First-principles data

Compound & Space group & System & Method & Remark & Result \\
\hline
a-In-Zn-O (cation ratio In:Zn = 1:2) & - & O atom (neighbours Zn at 1.88 Å (which has 3 O), Zn at 1.99 Å (4 O), Zn at 2.14 Å (4 O), In at 2.20 Å (6 O); 3.05 Å from the defect) at an O vacancy (charge +2; the missing O was bonded to 4 Zn; nearest metals Zn at 2.0 Å, Zn at 2.1 Å, Zn at 2.3 Å, Zn at 2.5 Å and Zn at 3.5 Å), broadened by 1 eV, energy scale aligned to the experimental peak of ZnO & r²SCAN with half a core hole & not checked against measurements; a learned potential made the glass; includes a lasting rearrangement of the glass & O K-edge XAS peak cross-section (1st of 3 peaks) 1.17 Mb; peak absorption cross section at the oxygen K edge (2nd peak out of 3) 0.95 Mb; O K-edge XAS peak height (absolute cross section, 3rd of 3 peaks) 0.41 Mb \\
dimerized Si(100) (2×1) with a single Br chemisorbed on every dimer atom & - & one impact of a neutral 25 eV Xe atom, normal incidence aimed 0.93 Å from Br and 0.70 Å from Si, the first 2.1 Å above the top and the second at the top, slab at 0 K, at F$_{max}$ on the projectile & DFT (r2SCAN) & not checked against measurements; one trajectory, not a mean & relative potential energy (reference: substrate at rest, projectile far from the surface) 9.26 eV \\
B substituted at the W position in non-crystalline W$_{64}$B$_{20}$N$_{16}$ & - & mean of the per-site values & DFT (r2SCAN) & not checked against measurements; a learned potential made the glass; only 1 site gave a value; sites were chosen for an easy hop of the host's atom & dopant–vacancy pair binding energy, adjacent W vacancy, positive if attractive 0.21 eV; Q − Q$_{self}$ for the vacancy hop, with W as the self-diffusing atom (barrier difference less binding) 0.02 eV \\
the aqueous cleavage of the Si-H bond of Si(SiH3)3-H (a cluster model of silicon) by water & - & 4 further explicit waters, in pure water, associative path & PBE0-D3(BJ)/SMD//B3LYP-D4 & this method missed its lab check & activation free energy at 25 °C (largest rise from the reactants or any earlier minimum) 119.1 kJ mol⁻¹; log₁₀(k$_{TST}$/s⁻¹) per bond (pure H₂O, 25 °C) -8.1 \\
BiSbTe$_3$ & #10 & Bi-site Co ($\mathrm{Co_{Bi}}$), chemically ordered alloy & r²SCAN+rVV10 & - & nearest-neighbour Co–Te distance, charge state -1 2.74 Å; Co off-site displacement, q = -1 0.09 Å; nearest-neighbour Co–Te distance, charge state -2 2.71 Å; Co off-site displacement, q = -2 0.06 Å \\
ZnSnO$_3$ with an amorphous structure & - & reaction Sn-O + H2O → Sn-OH + H-O of one molecule with one Sn-O bond, at one 2.15 Å bond picked for a low transition state, with the attacked Sn bonded to 6 O, and the leaving O to 2 Sn and 1 Zn at angles of 102° and 103° to the bond, before the molecule comes & r²SCAN+rVV10 & a learned potential made the glass & Bader charge on Sn at the site of attack 2.49 e; Bader charge of the leaving oxygen -1.27 e \\
clean, distorted cubic TaN(100) surface & - & Zr atom (bonded to 3 N and 5 C, and to N of the surface) of intact adsorbed ZrCp(NMe2)3, adsorbate coverage of 0.65 per nm² & RPBE ΔSCF on r²SCAN+rVV10 geometries & not checked against measurements; the thin slab distorts; the surface is metastable, as it has a lower form; the slab is probably too thin, so it may be 0.4 eV off; less sure for a transition metal in a compound & core-level Zr 3d5/2 binding-energy shift (relative to Zr bonded to 3 N and 5 C in gaseous ZrCp(NMe2)3, after adding the adsorbate-free surface's work function) -1.64 eV \\
a-In-Ga-O (cation ratio In:Ga = 2:1) & - & Ga atom (bonded to 6 O at 1.93 to 2.30 Å), sample 8, generated by quenching, no defect introduced & HSE06 on r²SCAN geometries & such values missed their lab check; a learned potential made the glass & ⁷¹Ga NMR quadrupolar coupling parameter C_Q 21.3 MHz \\
individual Re atom on a free-standing 1H-MoSe$_2$ membrane with a hole of one Mo atom and the six Se atoms bonded to it & - & - & RPBE on r²SCAN+rVV10 geometries & the same calculation in r2SCAN+rVV10 missed its lab check; includes a lasting relaxation of the sheet; the empty opening is metastable & E$_{TS}$ (through-sheet penetration, free atom = 0) -6.37 eV; transition-state energy of through-layer migration, adatom on the pristine layer as reference -5.80 eV \\
W diffusion along the coincidence interface of Ru(0001) with N-terminated wurtzite AlN(000-1) & - & matched at 4:3 surface cells, rotated by 30°, AlN strained by 0.5% and 0.5% & DFT (r2SCAN) & this method missed its lab check; an idealized interface & diffusion activation energy along [2$\bar{1}$$\bar{1}$0], including any defect formation 3.18 eV; diffusion activation energy along [01$\bar{1}$0], including any defect formation 3.18 eV; minimum activation energy over directions, referenced to bulk diffusion -2.08 eV; activation energy in the easiest direction minus the bulk value, plus the segregation energy -2.55 eV \\
acidic hydrolysis of Si(OH)$_3$-OH at the Si-O bond by H$_3$O⁺ in aqueous solution & - & 1 M etchant, no further explicit water, associative path & ωB97M-V/C-PCM//B3LYP-D4 & this method missed its lab check; the change with temperature is unreliable; with so few waters the barrier may be far off & log10 of the pseudo-first-order Eyring rate constant per bond in s⁻¹ at 80 °C and 1 mol/L etchant 7.2; log10 of the pseudo-first-order Eyring rate constant per bond in s⁻¹ at 160 °C and 1 mol/L etchant 8.1 \\
the reaction CoCl2* → CoCl* + Cl* on Al/Co-terminated CoAl(110) precovered with 14.3 Al per nm² & - & 0.91 nm² cell & rev-vdW-DF2 & this method missed its lab check on clean surfaces' barriers; the surface itself rearranges; an adsorbed state may be short-lived & reverse reaction barrier with respect to separately adsorbed products 0.31 eV \\
monoclinic zirconia & #14 & Ge–C complex ($\mathrm{Ge_{Zr}}$–$\mathrm{C_{O}}$), charge -1, spin 1/2, on the O site with 4 Zr at a mean 2.21 Å, about C1 symmetry, nucleus: Ge with 3 O at 1.81 to 1.87 Å and 1 C at 1.91 Å, part of the defect, 1.91 Å from the atom with the most spin & r²SCAN on HSE06 geometries & this charge is never the stable one & germanium-73 quadrupole coupling constant (QCC) 75.5 MHz; Voronoi atomic spin population ρ -0.004 electrons \\
ordered Sc$_{0.125}$Al$_{0.875}$N & #8 & Al-site vanadium, ordered-alloy cell, site 2a, N coordination number 4, mean interatomic distance to these N atoms 1.91 Å & DD-RSH-CAM & this method missed its lab check on levels & zero-phonon energy for electron capture at a centre of charge +1 3.55 eV; relaxation energy E$_{rel}$ (electron capture, initial charge +1) 0.92 eV; mean phonon energy ħω for electron capture at q = +1 94 meV; lower bound on the HR factor for electron capture at charge +1 9.8; classical barrier for nonradiative electron capture in the +1 charge state 1.86 eV; PL peak position for radiative electron capture by the +1 charge state 2.62 eV \\
ZrN (zirconium nitride) & #225 & (111) biaxial tension, equal in-plane strains, zero out-of-plane normal stress & DFT-PBEsol & not checked against measurements; in r2SCAN an instability sets in before the peak & biaxial σ$_{ideal}$ (true stress, first peak) 46.1 GPa; nominal equibiaxial strain at the stress maximum 17 % \\
a-Ga-Zn-O (cation ratio Ga:Zn = 1:1) & - & O atom (neighbours Ga at 1.85 Å (which has 4 O), Ga at 1.87 Å (4 O), Zn at 2.00 Å (3 O), Zn at 2.43 Å (4 O); 3.48 Å from the defect) at an O vacancy (charge 0; the missing O was bonded to 2 Ga and 1 Zn; nearest metals Ga at 1.4 Å, Zn at 1.8 Å, Ga at 2.1 Å, Ga at 3.3 Å and Zn at 3.3 Å) & r²SCAN with half a core hole & such values missed their lab check; a learned potential made the glass & defect-induced shift of the same atom's O K-edge onset -0.62 eV; centre-of-gravity shift of the O K-edge absorption spectrum with respect to the same atom in the defect-free cell 0.19 eV \\
surface reaction CHCHCHCHCCHCH_ads → CHCHCCHCHCHC_ads + H_ads on NiSi(010) terminated by both Ni and Si atoms (axis convention b < a < c) & - & - & harmonic transition-state theory on optB88-vdW//rev-vdW-DF2 & the same calculation in rev-vdW-DF2 missed its lab check on barriers & log₁₀ of the forward rate constant k$_f$ (s⁻¹) at 200 °C 2.7; log₁₀ of the forward rate constant k$_f$ (s⁻¹) at 300 °C 4.5; log₁₀ of the forward rate constant k$_f$ (s⁻¹) at 400 °C 5.8 \\
SiH$_2$I$_2$* → SiHI$_2$* + H* step on IrSi(011) with Si termination, axes b < a < c, and 8.9 Cl per nm² preadsorbed & - & slab cell with a surface area of 1.57 nm² & harmonic transition-state theory on r²SCAN+rVV10//rev-vdW-DF2 & the same calculation in rev-vdW-DF2 missed its lab check on clean surfaces' barriers; only an estimate, as no saddle converged & common logarithm of the rate constant of the back reaction in s⁻¹ per site, at 300 °C and unit coverages -8.7; log₁₀ of the reaction probability per gas-surface collision at 300 °C, without blocking by the layer -10.2 \\
α-cristobalite SiO$_2$(101) surface with 4.9 single silanol groups per nm² & - & band of the O-H stretch of weakly hydrogen-bonded OH bonded to Hf and Si (one mode per cell) at the reacting site after the step Si-O-H* + HfCl4 → Si-O-HfCl3* + HCl (earlier: SiCl4 binds at O-H and loses Cl as HCl, then H2O replaces the grafted group's Cl with OH, releasing HCl (three times)), 1.6 nm² per periodic cell & DFT-PBEsol & not checked against measurements; the product may have lower forms & IR intensity per cell with the field normal to the surface 5.5 km/mol \\
a-In-Zn-O (cation ratio In:Zn = 2:1) & - & In atom (bonded to 5 O at 2.05 to 2.27 Å), sample 3, generated by quenching, no defect introduced & HSE06 on r²SCAN geometries & such values missed their lab check, which had only other elements; a learned potential made the glass & ¹¹⁵In C_Q -223 MHz \\
the reaction (CH3)2NNH2* → N(CH3)2* + NH2* on Rh(111) precovered with 1.9 (MeCp) per nm² & - & 1.57 nm² cell & rev-vdW-DF2 & this method missed its lab check on clean surfaces' barriers & E$_{TS}$ − E$_{IS}$, with the adsorbed reactant as initial state 0.34 eV \\
Mg at the coincidence interface of Mo(110) with Ta-terminated WC-type TaN(0001) & - & one solute atom per 1.05 nm², matched at 15:14 surface cells, rotated by 0.4°, TaN strained by 1.4% and -0.7% & RPBE & not checked against measurements; an idealized interface, with no sites tried inside the TaN & segregation energy at the most stable site, relative to a substitutional site in bulk Mo (negative = favorable segregation) -0.03 eV \\
single Bi adatom on uncoated NiAl(110) & - & adsorption only, no surface reaction & RPBE & the same calculation in r2SCAN+rVV10 missed its lab check & E$_{bind}$ vs. free atom (> 0 if bound) 2.71 eV \\
gas-phase ligand exchange Rh(Me-amd)(CO)2 + Al(CH3)3 → Rh(CH3)(CO)2 + Al(Me-amd)(CH3)2 & - & Me-amd: N,N'-dimethylacetamidinate & transition-state theory with Eckart tunneling on PBE0-D3(BJ)//ωB97X-D3(BJ) & not checked against measurements; one step's saddle wasn't found in DFT; overstated, as the saddle lies below the reactants; the pair may be trapped as a complex & log₁₀[k$_∞$(100 °C)/(cm³ molec⁻¹ s⁻¹)] -10.1; log₁₀[k$_∞$(200 °C)/(cm³ molec⁻¹ s⁻¹)] -11.2; log₁₀[k$_∞$(300 °C)/(cm³ molec⁻¹ s⁻¹)] -11.9; log₁₀[k$_∞$(400 °C)/(cm³ molec⁻¹ s⁻¹)] -12.4 \\